Calculated properties

## near-interface Ge dangling bond backed by three Ge, HfO2 on Ge(001), 0.7 Å into the Ge from interface 2, the lower (001) face of Ge against HfO2, total charge 0, reaction: among the atoms of Ge• + HCl, a step that breaks Ge-Ge, Hf-O and O-H and forms Ge-H and Hf-Cl
RPBE results
remark: one path at one site in one model; a more direct path may be much lower; more than one step, with one saddle converged; r2SCAN's zero-point terms may not suit the hybrids; not checked against measurements
transition-state energy relative to the isolated neutral dangling bond and gas-phase HCl: 1.44 eV

## near-interface Si dangling bond backed by three Si, HfSiO4 on Si(001), 0.6 Å into the Si from interface 1, the upper (001) face of Si against HfSiO4, total charge 0, reaction: among the atoms of Si• + HCl, a step that breaks Cl-H and forms Si-H
r2SCAN+rVV10 results
remark: one path at one site in one model; a more direct path may be much lower; not checked against measurements
transition-state energy relative to the isolated neutral dangling bond and gas-phase HCl: 0.21 eV

## near-interfacial In DB backed by one O and two P in the Al2O3/InP(001) heterostructure (In-terminated substrate), 0.5 Å into the InP from interface 1, the upper cation-terminated (001) face of InP against Al2O3, total charge 0, reaction: In• + HCl → In-Cl + H
HSE06 results
remark: one path at one site in one model; the released atom ends up bonded, not free; a higher saddle may be missing; not checked against measurements
transition-state energy relative to the isolated neutral dangling bond and gas-phase HCl: 0.71 eV